DFT results

Q: What does HISS give for In vacancy close to the In0.5Ga0.5As(110)/Al2O3 interface (2.6 Å toward the In0.5Ga0.5As interior from interface 2, at the lower (110) face of In0.5Ga0.5As against Al2O3, 4 As neighbour shell) (remark: one site in one model; one charge is only metastable; includes a wider rearrangement of the stack; the defect moves or rebonds away from this site; not converged with the cell's size; a charge may be bound only by the small cell; an unsure charge correction; the same calculation in HSE06 missed its lab check)?
A: The transition level above valence band of In0.5Ga0.5As (-1/-3) is 0.97 eV.